Simulation summary

| compound | space group | system | functional | VBM depth below vacuum [eV] |
|---|---|---|---|---|
| Al$_{3}$GaN$_{4}$ | - | sheet | PBEsol | 5.41 |
| BN | - | sheet | PBEsol | 5.89 |
| PdSeO$_{3}$ | - | sheet | LDA | 5.73 |
| Si$_{2}$CN$_{4}$ | Aea2 | (100) facet, film 8.3 angstroms in thickness | LDA | 6.75 |
| rhombohedral SbI3 | R-3 | sheet, 2 layers | r²SCAN | 6.25 |
| Mg$_{5}$ZnO$_{6}$ | C2/m | (100) facet, film 12.7 angstroms in thickness | r²SCAN | 5.21 |
| HgTe | - | (110) film, about 7 Å thick, with selenium in place of the outermost tellurium | HSE06@PBE | 5.80 |
| hexagonal diamond (C) | - | (10$\bar{1}$0) facet, slab thickness 4.3 Å, H-passivated | HSEsol | 4.27 |